Calculated properties

At the DFT (r2SCAN) level, HfCu2 in I4/mmm (no spin) shows a volume of 14.8 Å³/atom.